MnNiZnGa (#216) was studied in DFT-r2SCAN, where its n(Mn 3d) per atom summed over filled states equals 5.7, its centre of gravity of the occupied Mn 3d states with respect to the Fermi energy equals -3.42 eV, its n(Ni 3d) per atom summed over filled states equals 9.0, its centre of gravity of the occupied Ni 3d states with respect to the Fermi energy equals -2.11 eV, its n(Zn 3d) per atom summed over filled states equals 9.9 and its centre of gravity of the occupied Zn 3d states with respect to the Fermi energy equals -7.90 eV.

FrCaAlF6 (#74) was studied in DFT-r2SCAN, where its V_zz(Al) equals 1.61 ×10²¹ V/m², its asymmetry parameter of the electric field gradient at Al equals 0.04, its Al quadrupolar coupling magnitude equals 5.71 MHz and its highest ν_NQR(Al) equals 1.71 MHz.